the aqueous reaction H3PO4 + Si(OH)(OSiH3)3 → H2O + Si(OSiH3)3(OP(O)(OH)2), undissociated molecules at 1 mol/L in pure water, no explicit solvent; PBE0-D3(BJ)/SMD//B3LYP-D4 (remark: checked against only a few measurements); Gibbs free energy of reaction at 25 °C: 6.6 kJ/mol
process HF + GeH(OH)3 → H2 + GeF(OH)3 in the aqueous phase, 1 M undissociated species in pure water, implicit solvent only; PBE0-D3(BJ)/SMD//B3LYP-D4 (remark: checked against only a few measurements; the continuum hydrates HF too weakly); Gibbs free energy of reaction at 25 °C: -30.9 kJ/mol
process CH3C(O)OOH + Ge(OH)(GeH3)(SiH3)2 → CH3COOH + Ge(OH)(SiH3)2(OGeH3) in the aqueous phase, 1 M undissociated species in pure water, implicit solvent only; PBE0-D3(BJ)/SMD//B3LYP-D4 (remark: checked against only a few measurements); Gibbs free energy of reaction at 25 °C: -343.3 kJ/mol
process NH3 + Si(OH)(SiH3)3 → Si(OH)(NH2)(SiH3)2 + SiH4 in the aqueous phase, 1 M undissociated species in pure water, implicit solvent only; ωB97M-V/SMD//B3LYP-D4 (remark: checked against only a few measurements); Gibbs free energy of reaction at 25 °C: -60.9 kJ/mol; electronic reaction energy: -54.1 kJ/mol
the aqueous reaction Si(OH)(NH2)2(NHSiH3) + H3PO4 → SiH3(NH2) + Si(OH)(NH2)2(OP(O)(OH)2), undissociated molecules at 1 mol/L in pure water, no explicit solvent; LC-ωPBE-D3(BJ)/SMD//B3LYP-D4 (remark: checked against only a few measurements); Gibbs free energy of reaction at 25 °C: -65.9 kJ/mol
the aqueous reaction H2O2 + SiH2(GeH3)2 → SiH2(OOH)(GeH3) + GeH4, undissociated molecules at 1 mol/L in pure water, no explicit solvent; r2SCAN-D4/SMD//B3LYP-D4 (remark: checked against only a few measurements); Gibbs free energy of reaction at 25 °C: -40.9 kJ/mol
reaction H3PO4 + Si(OH)2(CH2Cl)(OSiH3) → Si(OH)2(CH2Cl)(OP(O)(OH)2) + SiH3(OH) in aqueous solution, 1 M undissociated species in pure water, implicit solvent only; DLPNO-CCSD(T)/CBS//B3LYP-D4 plus ωB97M-V/SMD solvation (remark: checked against only a few measurements); Gibbs free energy of reaction at 25 °C: 12.4 kJ/mol
reaction H3PO4 + Si(OH)3(OSiF3) → Si(OH)3(OP(O)(OH)2) + SiF3(OH) in aqueous solution, 1 M undissociated species in pure water, implicit solvent only; ωB97M-V/C-PCM//B3LYP-D4 (remark: checked against only a few measurements); Gibbs free energy of reaction at 25 °C: 6.2 kJ/mol
aqueous reaction HF + H9N3O2Si3 (SMILES O[Si]1(O)N[SiH2]N[SiH2]N1) → SiF(OH)2(NHSiH2NHSiH2NH2), 1 M undissociated species in pure water, implicit solvent only; ωB97M-V/SMD//B3LYP-D4 (remark: checked against only a few measurements; the continuum hydrates HF too weakly); Gibbs free energy of reaction at 25 °C: -70.0 kJ/mol; electronic reaction energy: -112.8 kJ/mol
aqueous reaction C2H10O3Si3 (SMILES C[Si]1(C)O[SiH2]O[SiH2]O1) + HF → SiF(CH3)2(OSiH2OSiH2OH), 1 M undissociated species in pure water, implicit solvent only; ωB97M-V/SMD//B3LYP-D4 (remark: checked against only a few measurements; the continuum hydrates HF too weakly); Gibbs free energy of reaction at 25 °C: -23.3 kJ/mol; electronic reaction energy: -57.2 kJ/mol
the aqueous reaction HF + Si(OH)3(CH(SiH3)2) → SiF(OH)3 + SiH3(CH2SiH3), undissociated molecules at 1 mol/L in pure water, no explicit solvent; ωB97M-V/C-PCM//B3LYP-D4 (remark: checked against only a few measurements); Gibbs free energy of reaction at 25 °C: -127.1 kJ/mol
process HF + Si(OH)2(OSiH3)(CH2NH2) → SiF(OH)2(CH2NH2) + SiH3(OH) in the aqueous phase, 1 M undissociated species in pure water, implicit solvent only; LC-ωPBE-D3(BJ)/SMD//B3LYP-D4 (remark: checked against only a few measurements; the continuum hydrates HF too weakly); Gibbs free energy of reaction at 25 °C: -37.4 kJ/mol